Computed values

When thermal ALD of CuAl2 on Al/Cu-terminated θ-CuAl2(101) from [CuCl]3, then AlI3, then H2 (doses: 10 Pa for 2 s then 100 Pa for 10 s then 100 Pa for 10 s, with 5 s purges) is calculated with a mean-field microkinetic model on optB88-vdW//rev-vdW-DF2 (worse than guessing on published processes) (remark: this model missed its lab check; growth may be false or begin too cold, as the functionals may put it too far downhill; growth from the precursor alone may be false; saturation is unsure, as dense layers rebuild the surface; no growth of CuAl2), the net Al growth per cycle (100 °C) is 0.00 atoms/nm² and the net Cu growth per cycle (100 °C) is 0.0057 atoms/nm².